The reaction PH3(g) + H* → PH2* + H2(g) (exchange with a surface group; the two bonds swap partners) at a surface Ge atom next to Ge on H-covered Si(001)-2×1 (cell cross-section 2.36 nm² parallel to the surface) was studied in r2SCAN+rVV10, where its zero-point correction to the activation barrier (from the adsorbed state) equals -0.09 eV, its zero-point correction to the transition-state energy (relative to the separated reactants) equals -0.04 eV, its zero-point correction to the adsorption energy before reaction equals 0.05 eV and its zero-point correction to the reaction energy (from the separated reactants to the separated products) equals -0.10 eV.

Within r2SCAN+rVV10, the reaction SiHCl3(g) → SiCl3* + H* (dissociative adsorption) at the two atoms of one dimer (bare Si and bare Si) on otherwise H-passivated Si(001)-2×1 surface (cell cross-section 2.36 nm² parallel to the surface) is found to have a zero-point correction to the activation barrier (from the adsorbed state) of -0.02 eV, a zero-point correction to the transition-state energy (relative to the separated reactants) of -0.02 eV, a zero-point correction to the adsorption energy before reaction of 0.01 eV and a zero-point correction to the reaction energy (from the separated reactants to the product) of 0.01 eV.

Within r2SCAN+rVV10, the reaction N-SiH2I* + N → N-SiHI* + NH (hydrogen abstraction by a radical; following N-H* + SiH2I2 → N-SiH2I* + HI; the grafted Si is bonded to one NH of the surface) on NH2/NH-terminated β-Si3N4(0001) (6.0 and 6.0 nm⁻², respectively) (calculated in a cell of 1.50 square nanometers) is found to have a zero-point correction to the activation barrier (from the adsorbed state) of -0.12 eV, a zero-point correction to the transition-state energy (relative to the separated reactants) of -0.10 eV and a zero-point correction to the reaction energy (from the separated reactants to the separated products) of -0.05 eV.

The reaction Mg(C5H5)2(g) + H* → MgC5H5* + C5H6(g) (exchange with a surface group; the molecule's C atom bonds to the surface group's H atom, and the rest of the molecule stays on the surface) at a surface N adatom on H-covered AlN(0001)-2×2 with N adatoms (1.00 nm² cell) was studied in r2SCAN+rVV10 (remark: the saddle covers only a later part of the step), where its zero-point correction to the activation barrier (from the start of the path) equals -0.10 eV and its zero-point correction to the transition-state energy (relative to the separated reactants) equals -0.14 eV.

The etch step (*O)2SiF2 + H2(g) → (*O)SiHF2 + *OH (H2 breaking the Si-O back bond; once the site has reacted with 1 HF) on a-SiO2 surface with OH coverage of 4.1 nm⁻² (attack on the 1.61 Å bond of the Si with pre-reaction bonds to F (1.57, 1.58 Å) and O (1.60, 1.61 Å), in a cell of 1.45 nm²) was studied in r2SCAN+rVV10 (remark: one patch of a glass that a learned potential made; one site of one small amorphous model; the surface is metastable, as it has a lower form), where its zero-point correction to the activation barrier (from the adsorbed state) equals 0.08 eV, its zero-point correction to the transition-state energy (relative to the separated reactants) equals 0.11 eV, its zero-point correction to the adsorption energy before reaction equals 0.03 eV and its zero-point correction to the reaction energy (from the separated reactants to the product) equals 0.22 eV.

The ligand transfer F* + BCl3 → Cl* + BFCl2, which hands Cl to a top Al atom (originally bonded to 3 O and 3 F; already with 2 Cl in place of as many F) on F-terminated α-Al2O3(0001) (15.3 F/nm²) (simulation cell with a 1.37 nm² cross-section parallel to the surface) was studied in r2SCAN+rVV10, where its zero-point correction to the activation barrier (from the adsorbed state) equals -0.05 eV, its zero-point correction to the transition-state energy (relative to the separated reactants) equals -0.04 eV and its zero-point correction to the adsorption energy before reaction equals 0.01 eV.

The reaction H2(g) + Cl* → H* + HCl(g) (exchange with a surface group; the two bonds swap partners) at a surface Ge atom on Ge(111) surface covered with adsorbed chlorine (cell cross-section 1.25 nm² parallel to the surface) was studied in r2SCAN+rVV10, where its zero-point correction to the activation barrier (from the adsorbed state) equals 0.03 eV, its zero-point correction to the transition-state energy (relative to the separated reactants) equals 0.06 eV, its zero-point correction to the adsorption energy before reaction equals 0.03 eV and its zero-point correction to the reaction energy (from the separated reactants to the separated products) equals 0.08 eV.

The reaction Cl* + H* → HCl(g) (recombinative desorption) at neighbouring atoms of two dimers in one row (Si-Cl and Si-H) on otherwise clean Si0.75Ge0.25(001)-2×1, strained to the lattice of Si (−1.0%) (2.36 nm² cell) was studied in r2SCAN+rVV10 (remark: one random arrangement of the alloy; the saddle may be that of another motion), where its zero-point correction to the activation barrier equals -0.05 eV.

The reaction O-H* + Si2Cl6 → O-Si(SiCl3)Cl2* + HCl (first ligand exchange; SiCl3 = trichlorosilyl) on OH-terminated amorphous InGaZnO4 (6.9 OH/nm²) (cell cross-section 1.16 nm² parallel to the surface) was studied in r2SCAN+rVV10 (remark: a more strongly bound state lies off this path; one patch of a glass that a learned potential made), where its zero-point correction to the activation barrier (from the adsorbed state) equals -0.02 eV and its zero-point correction to the adsorption energy before reaction equals 0.03 eV.

The reaction Ga(CH3)3(g) → Ga(CH3)2* + CH3* (dissociative adsorption) at two atoms of one trimer (bare As and bare As) on (2×2) reconstruction of clean GaAs(111)B (cell cross-section 1.66 nm² parallel to the surface) was studied in r2SCAN+rVV10, where its zero-point correction to the activation barrier (from the adsorbed state) equals 0.00 eV, its zero-point correction to the transition-state energy (relative to the separated reactants) equals 0.04 eV and its zero-point correction to the adsorption energy before reaction equals 0.04 eV.